formula	space group	system	theory	remark	overall reaction energy per atom removed [eV]
PbF$_{2}$ bulk phase	Fm-3m	etch reaction PbF2(s) + HI(g) → PbFI(g) + HF(g)	r2SCAN+rVV10	-	1.92
MnCl2(10-14)	-	reaction Mn* + 2 Cl* + 2 NH3(g) → Mn vacancy + Mn(NH2)2(g) + 2 HCl(g) at a top Mn atom (originally bonded to 5 Cl), 1.58 nm² cell	RPBE//r2SCAN+rVV10	r2SCAN+rVV10 missed its lab check on which materials etch	3.66